First-principles data

Task: estimate the MACE-MPA-0 (machine-learned potential) result for TaAlCo6 [P-6m2].
Answer: heat of formation -0.18 eV/atom

Q: What does r²SCAN give for BaScGeH [P-6m2]?
A: The heat of formation is -0.67 eV/atom.

Q: What does r²SCAN give for SnPbGe2 [R3m] (remark: doubtful: it includes the strain energy of another functional's geometry)?
A: The heat of formation is 0.15 eV/atom.

Q: What does optB88-vdW give for InAl6P5As2 [Imm2] (remark: doubtful: it includes the strain energy of another functional's geometry)?
A: The heat of formation is -0.62 eV/atom.

Q: What does PBEsol give for LiAlSe2 [R3m]?
A: The heat of formation is -0.93 eV/atom.

Q: What does PW91 give for Cd4SSe2Te [Pmm2]?
A: The heat of formation is -0.58 eV/atom.

Q: What does LDA give for Ca4AsBiO [I4mm]?
A: The heat of formation is -1.78 eV/atom.

Q: What does PBEsol give for Mn2P [P-62m] (spins ferromagnetic)?
A: The heat of formation is -0.59 eV/atom.